Simulation summary

Compound; Space group; System; Functional; Remark; Result
La₃Zn₈In₃; C2/m, no. 12; Pb_In (8-fold site), 1 in 6; DFT-LDA; doubtful: it includes the strain energy of another functional's geometry; substitution energy 0.20 eV
Y6Zn5Al; Cmmm; -; PET-OMAD-S (machine-learned potential); -; "shear modulus (Hill average) 31.17 GPa; Young's modulus (Hill average) 79.60 GPa; Poisson's ratio (Hill average) 0.277; longitudinal speed of sound in a polycrystal 4.255 km/s; transverse speed of sound in a polycrystal 2.364 km/s; elastic Debye temperature 279.7 K"